crystal & symmetry & case & theory & result & observed \\
\hline
C & P43212 & - & DFT-PBE & density 3.548 g/cm³; mean distance to the nearest neighbour 1.571 Å; lattice constant a 3.799 Å; lattice constant c 4.675 Å; shortest distance from C to another atom 1.571 Å & C (hex, P63/mmc): density 2.26 g/cm³ \\
BPd4Y & P6/mmm & - & DFT-PBEsol & density 9.356 g/cm³; mean distance to the nearest neighbour 2.400 Å; lattice constant a 5.354 Å; lattice constant c 7.514 Å; mean distance from the Pd site to its first shell of neighbours 2.445 Å & - \\
AlBrNNa & R3m & - & PBE+D3(BJ) & density 2.630 g/cm³; mean distance to the nearest neighbour 2.109 Å; lattice constant a 3.865 Å; lattice constant c 21.07 Å; mean distance from the Na site to its 3 nearest neighbours 2.319 Å & - \\
Cs4AsF & R-3m & - & DFT-PBEsol & density 4.439 g/cm³; mean distance to the nearest neighbour 3.105 Å; lattice constant a 6.327 Å; lattice constant c 20.25 Å; mean distance from the Cs site to its first shell of neighbours 3.566 Å & - \\
CoV3 & Pm-3n & +1.6% biaxial strain in the (001) plane & DFT-PBEsol & density 7.050 g/cm³; mean distance to the nearest neighbour 2.379 Å; shortest distance from V to its first shell of neighbours 2.281 Å; longest distance from V to its first shell of neighbours 2.853 Å; strain normal to the (001) plane -0.880 % & - \\
Ga2N7Sb5 & R3m & - & DFT-PBEsol & density 5.721 g/cm³; mean distance to the nearest neighbour 2.071 Å; lattice constant a 3.231 Å; lattice constant c 81.50 Å; mean distance from the Sb site to its 4 nearest neighbours 2.418 Å & - \\
WCoGe & P-62m & - & DFT-PBEsol & density 13.29 g/cm³; mean distance to the nearest neighbour 2.398 Å; lattice constant a 5.993 Å; lattice constant c 3.800 Å; mean distance from the W site to its 15 nearest neighbours 2.835 Å & - \\
BiZr & P6_3/mmc & - & DFT-PBEsol & density 9.605 g/cm³; mean distance to the nearest neighbour 2.935 Å; lattice constant a 4.179 Å; lattice constant c 13.73 Å; mean distance from the Bi site to its 6 nearest neighbours 2.962 Å & - \\